Formula & Space group & Case & Functional & Remark & Electron effective mass [electron masses] & experiment \\
\hline
C18H16N2O4 & P-1 & at 3 GPa & HSE06+D3(BJ) & doubtful & 2.50 & - \\
Ag4Cd2SnGeS8 & Pm & - & SCAN & - & 0.14 & - \\
tetragonal B$_{2}$GaAl$_{2}$N$_{5}$ & I-4m2, No. 119 & - & v2-sregTM & - & 0.42 & - \\
monoclinic AgCdAlTe$_{3}$ & Cm, No. 8 & -0.8% (001) biaxial strain & DFT (PBEsol) & - & 0.08 & - \\
tetragonal perovskite potassium niobate & - & shear strain of +5.4% between the [110] and [001] directions & WC & doubtful: the cells may differ in a second way, such as a distortion that only some of them made, so their differences needn't come from the stated change & 0.54 & - \\
rhombohedral HgMg$_{4}$Se$_{2}$Te$_{3}$ & R3m, No. 160 & uniaxial strain ε = -1.6% along [11-20] & hybrid DFT (HSE06) & - & 0.16 & - \\
monoclinic bismuth dioxide & C2/c, No. 15 & -1.5% (100) biaxial strain & DFT (r2SCAN) & - & 0.68 & - \\
hexagonal SrHOF & P6$_{3}$mc, No. 186 & shear strain of +4.5% between the [1-100] and [11-20] directions & DFT (PBEsol) & - & 0.49 & - \\
rhombohedral GaAl$_{3}$P$_{3}$Bi & R3m, No. 160 & - & DFT (PBEsol) & doubtful: the gap is so narrow that the bands may be inverted & 0.28 & - \\
monoclinic calcium pyroniobate & C2/m, No. 12 & under biaxial strain of +2% in the (001) plane, other dimensions fixed & DFT (PBEsol) & doubtful & 2.07 & - \\
monoclinic RbLiCuAs & P2$_{1}$/m, No. 11 & under biaxial strain of +3% in the (001) plane, other dimensions fixed & DFT (PBEsol) & - & 0.30 & - \\
cubic neon & Im-3m, No. 229 & - & DFT (LDA) & - & 0.72 & Ne (solid, Fm-3m): electron mass 0.5 m_e (from Wannier series of methyl iodide impurity, impurity absorption spectra) \\
monoclinic RbAg$_{2}$AuS$_{2}$ & C2/c, No. 15 & - & DFT (LDA) & - & 0.39 & - \\
trigonal magnesium orthosilicate & P-3m1, No. 164 & - & BLYP & - & 0.41 & - \\
orthorhombic CF$_{3}$I & Cmce, No. 64 & at a pressure of 0.5 GPa & HSE06+D3(BJ) & - & 7.25 & - \\
tetragonal CaTiO3 & I4/mcm & -2.25% uniaxial strain along [001], other dimensions held & DFT (r2SCAN) & doubtful & 0.79 & - \\
monoclinic XeC$_{2}$O$_{4}$F$_{2}$ & C2/m, No. 12 & at a pressure of 3 GPa & SCAN+rVV10 & - & 1.97 & - \\
monoclinic Ag$_{2}$PdHg$_{2}$Cl$_{8}$ & C2/m, No. 12 & - & r²SCAN+rVV10 & - & 1.65 & - \\
monoclinic tin(IV) fluoride & C2/c, No. 15 & at a pressure of 1 GPa & mBJ & - & 0.73 & - \\
CsNa2SbSe4 & I-42m & +1.6% uniaxial strain along [100] & DFT (r2SCAN) & - & 0.81 & - \\
tetragonal MgSbAlTe$_{4}$ & I-4, No. 82 & - & DFT (r2SCAN) & - & 0.44 & - \\
monoclinic C$_{3}$H$_{9}$ClSi & P2$_{1}$/m, No. 11 & - & HSE06+D3 & - & 0.55 & - \\
tetragonal cadmium aluminate & P-42m, No. 111 & - & DFT (PBEsol) & - & 0.33 & - \\
rhombohedral indium oxide & - & -4.5% axial strain along [1-100] at fixed cross-section & EV93 & - & 0.21 & unstrained In2O3 (Ia-3): electron mass 0.3 m_e (density-of-states) \\